Computed values

Compound  Space group  System  Method  Defect formation energy [eV]
Tm3UPt12  P4/mmm, No. 123  neutral vacant uranium site, μ_U at the U-rich limit  r2SCAN  4.50
BaLa2ZnS5  I4/mcm, No. 140  neutral vacant sulfur site, μ_S at the S-rich limit  r2SCAN  3.54
LiAgIn2S4  I-4, No. 82  neutral vacant silver site, μ_Ag at the Ag-rich limit  r²SCAN+rVV10  1.56
Sr3Ag4Sn4  Immm, No. 71  neutral vacant strontium site, μ_Sr at the Sr-rich limit  r2SCAN  3.42